Simulation summary

compound & space group & theory & remark & energy of mixing from SiO2 and GeO2 in the P6222 structure [meV/atom] \\
\hline
orthorhombic GeO6Si2 & C222, #21 & DFT-PBEsol & doubtful: the cell and its end members may not have kept one structure & 3.328 \\